First-principles data

[r2SCAN+rVV10] α-quartz SiO2(10-10) with a vicinal silanol density of 7.6 nm⁻², etch step (*O)3SiF + H2O(g) → (*O)2SiF(OH) + *OH (H2O breaking the Si-O back bond), A_cell = 1.31 nm²: Si-O distance at the transition state (a bond that the reaction forms) = 1.77 Å, O-H distance at the transition state (a bond that the reaction forms) = 1.28 Å, scissile O–H bond length in the transition structure = 1.14 Å, scissile Si–O bond length in the transition structure = 1.94 Å, TS imaginary frequency (lower bound) = 734 cm^-1